First-principles data

| Compound | Space group | System | Functional | Remark | Result |
|---|---|---|---|---|---|
| ordered Ga0.5Al0.5Sb | P-4m2, no. 115 | Ru at an interstitial site, ordered alloy, chemical potentials referenced to the elemental phases | HSE | a lower state may be missing; a hybrid suits this metal reservoir poorly; not checked against measurements | formation energy (EF = Eg/2) 1.68 eV; preferred defect charge q with the electron chemical potential at mid-gap 0.00 e; charge-state +1 formation energy (EF at the VB maximum) 1.55 eV; charge-state 0 formation energy (EF at the VB maximum) 1.68 eV |
| ordered In0.25Al0.75As | P-43m, no. 215 | Nb-on-In substitution, ordered alloy, chemical potentials referenced to the elemental phases | HSE | a hybrid suits this metal reservoir poorly; not checked against measurements | formation energy (EF = Eg/2) 1.52 eV; preferred defect charge q with the electron chemical potential at mid-gap 0.00 e; charge-state +2 formation energy (EF at the VB maximum) 0.82 eV; charge-state +1 formation energy (EF at the VB maximum) 0.91 eV; charge-state 0 formation energy (EF at the VB maximum) 1.52 eV; charge-state -1 formation energy (EF at the VB maximum) 3.62 eV |
| ordered Mg0.25Zn0.75Se | P-43m, no. 215 | Y-on-Mg substitution, ordered alloy, chemical potentials referenced to the elemental phases | HSE | a hybrid suits this metal reservoir poorly; not checked against measurements | formation energy (EF = Eg/2) -0.93 eV; preferred defect charge q with the electron chemical potential at mid-gap 1 e; charge-state +1 formation energy (EF at the VB maximum) -2.25 eV |
| clausthalite (lead selenide) | - | Li-on-Pb substitution, μi = μi(pure element) for every species | HSE | not checked against measurements | formation energy (EF = Eg/2) -0.95 eV; preferred defect charge q with the electron chemical potential at mid-gap -1 e; charge-state -1 formation energy (EF at the VB maximum) -0.59 eV |
| BiSbTe3 | P2/m, no. 10 | In-on-Bi substitution, ordered alloy, chemical potentials referenced to the elemental phases | rev-vdW-DF2 with HSE06 band edges | an unsure finite-size correction; not checked against measurements | formation energy (EF = Eg/2) -0.02 eV; preferred defect charge q with the electron chemical potential at mid-gap 0.00 e |
| rhombohedral bismuth selenide | - | Fe at an interstitial site, μi = μi(pure element) for every species | r2SCAN+rVV10 with HSE06 band edges | a lower state may be missing; not checked against measurements | formation energy (EF = Eg/2) 0.36 eV; preferred defect charge q with the electron chemical potential at mid-gap 3 e |
| corundum-type gallium oxide | - | S-on-O substitution, μi = μi(pure element) for every species | HSE | not checked against measurements | formation energy (EF = Eg/2) 4.48 eV; preferred defect charge q with the electron chemical potential at mid-gap 0.00 e; charge-state +5 formation energy (EF at the VB maximum) -4.72 eV; charge-state +4 formation energy (EF at the VB maximum) -3.29 eV; charge-state 0 formation energy (EF at the VB maximum) 4.48 eV |
| ordered ZnSe0.25S0.75 | P-43m, no. 215 | Al-on-Zn substitution, ordered alloy, chemical potentials referenced to the elemental phases | rev-vdW-DF2 with HSE06 band edges | not checked against measurements | formation energy (EF = Eg/2) -0.59 eV; preferred defect charge q with the electron chemical potential at mid-gap 1 e |
| PbZrO3 | Pbam | W on Pb's site, on the 4h site with 8 O neighbours at a mean 2.73 Å, with the pure elements as reservoirs | r2SCAN with HSE06 band edges | not checked against measurements | formation energy (EF = Eg/2) -0.27 eV; preferred defect charge q with the electron chemical potential at mid-gap 4 e |
| stibnite antimony trisulfide | Pnma, no. 62 | Ta-on-Sb substitution, Wyckoff 4c, CN = 5 (S), d_avg = 2.70 Å, μi = μi(elemental phase) | r2SCAN+rVV10 with HSE06 band edges | a lower state may be missing; not checked against measurements | formation energy (EF = Eg/2) -1.75 eV; preferred defect charge q with the electron chemical potential at mid-gap 2 e |
| Mg3CdTe4 | P-43m | Sb on Te's site, an ordered alloy, with the pure elements as reservoirs | r2SCAN+rVV10 with HSE06 band edges | not checked against measurements | formation energy (EF = Eg/2) 2.03 eV; preferred defect charge q with the electron chemical potential at mid-gap -1 e |
| rutile titanium dioxide | - | Co-on-Ti substitution, μi = μi(pure element) for every species | rev-vdW-DF2 with HSE06 band edges | not checked against measurements | formation energy (EF = Eg/2) 6.59 eV; preferred defect charge q with the electron chemical potential at mid-gap -1 e |
| ordered Mg0.125Zn0.875Se | F-43m, no. 216 | B-on-Se substitution, ordered alloy, 16e Wyckoff site, 4-fold Zn coordination, average bond length 2.47 Å, chemical potentials of the pure elements | HSE | not checked against measurements | formation energy (EF = Eg/2) 6.25 eV; preferred defect charge q with the electron chemical potential at mid-gap -1 e; charge-state +3 formation energy (EF at the VB maximum) 3.41 eV; charge-state +1 formation energy (EF at the VB maximum) 5.29 eV; charge-state 0 formation energy (EF at the VB maximum) 6.31 eV; charge-state -1 formation energy (EF at the VB maximum) 7.50 eV |
| c-boron nitride | - | Pd-on-B substitution, μi = μi(pure element) for every species | HSE | a hybrid suits this metal reservoir poorly; not checked against measurements | formation energy (EF = Eg/2) 11.82 eV; preferred defect charge q with the electron chemical potential at mid-gap 0.00 e; charge-state +2 formation energy (EF at the VB maximum) 10.25 eV; charge-state +1 formation energy (EF at the VB maximum) 10.56 eV; charge-state 0 formation energy (EF at the VB maximum) 11.82 eV; charge-state -1 formation energy (EF at the VB maximum) 15.07 eV |
| hafnium silicate | I41/amd, no. 141 | Au-on-Hf substitution, μi = μi(pure element) for every species | HSE | a hybrid suits this metal reservoir poorly; not checked against measurements | formation energy (EF = Eg/2) 12.77 eV; preferred defect charge q with the electron chemical potential at mid-gap -2 e; charge-state +3 formation energy (EF at the VB maximum) 14.17 eV; charge-state +2 formation energy (EF at the VB maximum) 14.37 eV; charge-state +1 formation energy (EF at the VB maximum) 14.90 eV; charge-state 0 formation energy (EF at the VB maximum) 15.59 eV |
| ordered Ga0.125Al0.875N | Cm, no. 8 | Ce-on-Al substitution, ordered alloy, 4-fold N-coordinated 4b site, mean host bond length 1.89 Å, pure-element chemical potentials | r2SCAN with HSE06 band edges | not converged with the cell's size; not checked against measurements | formation energy (EF = Eg/2) 2.72 eV; preferred defect charge q with the electron chemical potential at mid-gap 1 e |
| rhombohedral lanthanum aluminate | - | Br-on-O substitution, μi = μi(pure element) for every species | r2SCAN with HSE06 band edges | not converged with the cell's size; not checked against measurements | formation energy (EF = Eg/2) 6.85 eV; preferred defect charge q with the electron chemical potential at mid-gap 1 e |
| YAl3N4 | Cm | Pd on Al's site, an ordered alloy, on the 2a site with 4 N neighbours at a mean 1.95 Å, with the pure elements as reservoirs | rev-vdW-DF2 with HSE06 band edges | not checked against measurements | formation energy (EF = Eg/2) 5.74 eV; preferred defect charge q with the electron chemical potential at mid-gap 0.00 e |